MnPd8Cu2 in C2/m, No. 12 was studied in r2SCAN, where its d_NN(Pd–Cu) equals 2.64 Å, its closest Pd–Pd contact distance equals 2.69 Å and its d_NN(Mn–Pd) equals 2.71 Å.
CaMg3Zn in P21/m was studied in r2SCAN, where its CIELAB lightness L* equals 90, its a* coordinate in CIELAB color space equals 0.00, its CIELAB b* equals 1 and its metric chroma C*_ab equals 1.
Within r2SCAN, Mg5Pd2Zn5 in Immm is found to have a mean net atomic charge of Mg from Bader analysis of 1.53 e, a mean net atomic charge of Pd from Bader analysis of -1.76 e and a mean net atomic charge of Zn from Bader analysis of -0.82 e.
TaNb12Pt3 in Pmmm, No. 47 was studied in r2SCAN, where its second-order elastic constant C44 equals 73.5 GPa, its second-order elastic constant C55 equals 76.2 GPa and its second-order elastic constant C66 equals 73.6 GPa.
Within r2SCAN+U, LiIn2TiCl6 in P-1 is found to have an average spin moment per Ti atom including induced moments of 1 Bohr magnetons.
La3Mg7Ag2 in R-3m, No. 166 was studied in r2SCAN, where its ⟨V_Bader⟩(La) equals 30.7 Å^3, its ⟨V_Bader⟩(Mg) equals 18.2 Å^3 and its ⟨V_Bader⟩(Ag) equals 44.7 Å^3.
Zr6TaIn5 in Cmmm, No. 65 was studied in r2SCAN, where its bare intraband plasma frequency ħω_p equals 2.58 eV, its smallest eigenvalue of the unscreened plasma frequency tensor equals 2.20 eV, its lowest plasmon energy equals 14.54 eV, its α_s (opaque sample) equals 44 %, its visible light transmittance of a 10 nm film equals 22 % and its hyperbolic window width equals 0.00 eV.
C18H15N5O in P-1 was studied in r2SCAN+rVV10 shifted to the HSE06 gap, where its refractive index extrapolated to infinite wavelength equals 1.89, its ε_∞ equals 3.58, its refractive index at 589 nm equals 2.00, its long-wavelength refractive-index anisotropy equals 0.524, its refractive-index anisotropy at 589 nm equals 0.654 and its Abbe number equals 9.6.
LaAlO3 in I4/mcm, No. 140 was studied in r2SCAN, where its 5d-projected electron count per La site in the occupied bands equals 1.1, its mean energy of the filled lanthanum 5d states measured from the valence band edge equals -2.60 eV, its 4f-projected electron count per La site in the occupied bands equals 0.2, its mean energy of the filled lanthanum 4f states measured from the valence band edge equals -1.64 eV, its 3p-projected electron count per Al site in the occupied bands equals 0.6 and its mean energy of the filled aluminum 3p states measured from the valence band edge equals -3.92 eV.
Rb2TlCaBr5 in P4/mmm, No. 123 was studied in HSE06, where its computed smallest direct gap equals 4.20 eV, its computed E_g (with SOC) equals 3.87 eV and its computed smallest same-k valence-to-conduction gap with SOC equals 3.87 eV.
Within r2SCAN, Cu6InSn in Pmm2, No. 25 (remark: metallic, and in good metals electrons carry most of the heat) is found to have a B/G of 2.79, a compressional wave velocity of 4.48 km s⁻¹, a sound velocity v_T (shear mode) of 2.20 km s⁻¹, a v_m of 2.48 km s⁻¹, a Debye temperature (Θ_D) of 306 K and an amorphous limit of the lattice thermal conductivity of 0.85 W/mK.
Within r2SCAN shifted to the HSE06 gap, SrAg2P4O12 in P4/nbm, No. 125 is found to have a refractive index extrapolated to infinite wavelength of 1.66, an ε_∞ of 2.76, a refractive index at 589 nm of 1.67, a long-wavelength refractive-index anisotropy of 0.023, a refractive-index anisotropy at 589 nm of 0.024 and an Abbe number of 69.
Within r2SCAN, Cr2Os3Ir3 in Pm, No. 6 is found to have an enthalpy of formation of -0.10 eV atom⁻¹.
Hf2Ga2Al3 in C2/m, No. 12 was studied in r2SCAN, where its dip position in the reflection spectrum equals 590 nm and its reflectance R(λ_dip) equals 50 %.
Within r2SCAN+rVV10, C13H12MnN8 in P-1, No. 2 is found to have a ⟨V_Bader⟩(Mn) of 10.4 Å^3, a ⟨V_Bader⟩(C) of 10.5 Å^3, a ⟨V_Bader⟩(N) of 14.0 Å^3 and a ⟨V_Bader⟩(H) of 6.2 Å^3.
BaAgAsSe3 in C2/m, No. 12 was studied in r2SCAN+rVV10 shifted to the HSE06 gap, where its principal index of refraction at λ = 589 nm with vibration direction 25° from c equals 3.10, its b-axis refractive index at 589 nm equals 3.11 and its principal refractive index at 589 nm (49° from a) equals 3.51.